1. gas-phase reaction SiH3(OtBu) → SiH2 + tBuOH: PBE0-D3(BJ) transition-state imaginary wavenumber (magnitude) 1579 cm-1, length of the Si-H bond being cleaved at the first-order saddle point 1.647 Å, length of the Si-O bond being cleaved at the first-order saddle point 1.828 Å, r‡(O···H), forming 1.242 Å
2. gas-phase reaction Mo(NtBu)2(NMe2)2 + NH3 → Mo(NtBu)2(NH2)(NMe2) + HNMe2: PBE0-D3(BJ) transition-state imaginary wavenumber (magnitude) 1210 cm-1, length of the N-H bond being cleaved at the first-order saddle point 1.269 Å, length of the Mo-N bond being cleaved at the first-order saddle point 2.235 Å, r‡(N···H), forming 1.288 Å, r‡(Mo···N), forming 2.251 Å
3. the gas-phase reaction CoBr2 + H2 → CoHBr + HBr: PBE0-D3(BJ) transition-state imaginary wavenumber (magnitude) 362 cm-1, rTS(H-H, breaking) 1.849 Å, length of the Co-Br bond being cleaved at the first-order saddle point 2.678 Å, r‡(Br···H), forming 1.455 Å, r‡(Co···H), forming 1.590 Å
4. gas-phase reaction Ta(vinyl)Cl4 → TaHCl4 + C2H2: PBE0-D3(BJ) transition-state imaginary wavenumber (magnitude) 234 cm-1, length of the C-H bond being cleaved at the first-order saddle point 1.876 Å, length of the Ta-C bond being cleaved at the first-order saddle point 2.528 Å, r‡(Ta···H), forming 1.752 Å
5. gas-phase reaction GaH2Et → GaH3 + C2H4: PBE0-D3(BJ) transition-state imaginary wavenumber (magnitude) 789 cm-1, length of the C-H bond being cleaved at the first-order saddle point 1.701 Å, length of the Ga-C bond being cleaved at the first-order saddle point 2.159 Å, r‡(Ga···H), forming 1.658 Å
6. gas-phase reaction Mg(tBu)2 → MgH(tBu) + Me2C=CH2: PBE0-D3(BJ) transition-state imaginary wavenumber (magnitude) 874 cm-1, length of the C-H bond being cleaved at the first-order saddle point 1.592 Å, length of the Mg-C bond being cleaved at the first-order saddle point 2.221 Å, r‡(Mg···H), forming 1.807 Å
7. gas-phase reaction HfCp2(OiPr)2 → HfCp2H(OiPr) + Me2CO: PBE0-D3(BJ) transition-state imaginary wavenumber (magnitude) 240 cm-1, length of the C-H bond being cleaved at the first-order saddle point 1.734 Å, length of the Hf-O bond being cleaved at the first-order saddle point 2.761 Å, r‡(Hf···H), forming 1.888 Å
8. gas-phase reaction Sn(iPr-amd)2 + H2O → Sn(OH)(iPr-amd) + HiPr-amd, iPr-amd: N,N'-diisopropylacetamidinato: ωB97M-V transition-state imaginary wavenumber (magnitude) 402 cm-1, length of the O-H bond being cleaved at the first-order saddle point 1.123 Å, length of the Sn-N bond being cleaved at the first-order saddle point 3.215 Å, r‡(N···H), forming 1.387 Å, r‡(Sn···O), forming 2.314 Å